Simulation summary

trigonal Ga$_4$TeSe$_3$ [P3m1, #156] was studied in LDA (remark: without LO-TO splitting), where its maximum zone-center phonon frequency (no LO-TO splitting) equals 304 1/cm.